Calculated properties

Ni$_5$Pt$_4$Fe$_3$Mn (Cm) / r²SCAN / density 12.93 g/cm³ / mean distance to the nearest neighbour 2.490 Å / lattice constant a 13.37 Å / lattice constant b 3.725 Å / lattice constant c 9.423 Å / β of the conventional cell 134.8 °
Hf5TiPdSb (Pmm2) / r²SCAN / density 12.13 g/cm³ / mean distance to the nearest neighbour 2.738 Å / lattice constant a 5.439 Å / lattice constant b 5.465 Å / lattice constant c 5.381 Å / mean distance from Ti to its 14 nearest neighbours 3.152 Å
Au$_4$Cd$_3$MgBa$_3$ (Cm) / r²SCAN / density 8.664 g/cm³ / mean distance to the nearest neighbour 2.999 Å / lattice constant a 17.76 Å / lattice constant b 4.583 Å / lattice constant c 8.304 Å / β of the conventional cell 117.7 °
AlPtWNb$_5$ (Pmm2) / r²SCAN / density 10.65 g/cm³ / mean distance to the nearest neighbour 2.628 Å / lattice constant a 5.125 Å / lattice constant b 5.132 Å / lattice constant c 5.162 Å / mean distance from W to its 14 nearest neighbours 2.978 Å
ZnMgSr$_4$As$_4$ (Cm) / HSE06 / density 4.377 g/cm³ / mean distance to the nearest neighbour 2.816 Å / lattice constant a 16.69 Å / lattice constant b 4.393 Å / lattice constant c 7.660 Å / β of the conventional cell 90.81 °
Mo2Co5Rh (Amm2) / PBEsol / density 10.55 g/cm³ / mean distance to the nearest neighbour 2.486 Å / lattice constant a 4.083 Å / lattice constant b 5.150 Å / lattice constant c 8.828 Å / mean distance from Co to its 12 nearest neighbours 2.536 Å
In$_2$AlSb$_3$ (Imm2) / PBEsol / density 6.699 g/cm³ / mean distance to the nearest neighbour 2.932 Å / lattice constant a 5.924 Å / lattice constant b 34.32 Å / lattice constant c 6.066 Å / mean distance from In to its 8 nearest neighbours 3.155 Å
La$_2$PTe (Pmmn) / r²SCAN / density 5.841 g/cm³ / mean distance to the nearest neighbour 3.007 Å / lattice constant a 4.355 Å / lattice constant b 6.290 Å / lattice constant c 9.059 Å / mean distance from P to its 6 nearest neighbours 3.023 Å
GaHg$_2$CuTeS$_3$ (Cm) / r²SCAN / density 6.499 g/cm³ / mean distance to the nearest neighbour 2.407 Å / lattice constant a 8.191 Å / lattice constant b 7.993 Å / lattice constant c 7.188 Å / β of the conventional cell 124.6 °
Ga$_4$Ni$_8$VZr$_3$ (Pm-3m) / r²SCAN / density 8.281 g/cm³ / mean distance to the nearest neighbour 2.503 Å / lattice constant a 5.992 Å / mean distance from V to its 8 nearest neighbours 2.406 Å / mean distance from Zr to its 8 nearest neighbours 2.664 Å
Ni2CuAg5Al2 (Pm) / r²SCAN / density 8.521 g/cm³ / mean distance to the nearest neighbour 2.632 Å / lattice constant a 4.888 Å / lattice constant b 2.818 Å / lattice constant c 11.06 Å / β of the conventional cell 98.15 °
Bi3SbS8 (Cm) / HSE06+D3 / density 5.767 g/cm³ / mean distance to the nearest neighbour 2.383 Å / lattice constant a 15.65 Å / lattice constant b 3.989 Å / lattice constant c 11.56 Å / β of the conventional cell 126.6 °